With r²SCAN, we obtain for Ru on C's site in TiC (space group Fm-3m) (remark: not checked against measurements) a solution energy (against bulk Ru and diamond) of 6.08 eV. Calculations on a gain peak (mostly the symmetric N-C stretch of CH3 bonded to N) in the infrared difference spectrum (after less before, reacting groups only, field normal to the surface, 20 cm-1 line width) of the step SiMe3(NMe2) → SiMe3* + NMe2* on clean Si(100)-p(2×2) with buckled dimers (1.2 nm² surface cell) with r2SCAN+rVV10 (remark: not checked against measurements; this method's intensities are noisy on Si and Ge, and weak ones by twofold or more; the product may have lower forms) yield an infrared intensity gained (per cell, as that of one line of the same height) of 22 km/mol. Calculations on a Ga atom (bonded to 4 O; 2.80 Å from the defect) at interstitial H (charge +1; as a hydroxyl; nearest metals Ga at 2.4 Å, Zn at 2.5 Å, Zn at 2.6 Å, Ga at 2.8 Å and Zn at 3.1 Å) in Ga-Zn-O in the amorphous phase (Ga:Zn at. ratio 1:2) with r²SCAN (remark: not checked against measurements; a learned potential made the glass; without the cell's charged background, about 0.2 eV higher per unit of positive charge; with the core hole its sign may differ) yield an initial-state Ga 1s binding-energy shift (relative to its element's mean in the defect-free film) of 0.16 eV and an initial-state Ga 1s binding-energy shift (relative to the same atom without the defect) of 0.10 eV. Calculations on Al dopant on the Hf site at the 180° (010) domain wall in orthorhombic Pca2_1 HfO₂ (wall without tetragonal-mode reversal or polar-layer shift, moving with O kept inside its cation tetrahedron, one q = -1 defect per 53 Å² of wall, located at (0, 0, 0) in the non-polar parent cell) with r2SCAN on r2SCAN+rVV10 geometries (remark: not checked against measurements; the wall slides freely from some places; uncorrected for its images' field, which can attract the wall) yield a highest overall climb for the wall to pass the defect (easier direction) of 0.607 eV and a highest overall climb for the wall to pass the defect (harder direction) of 0.607 eV.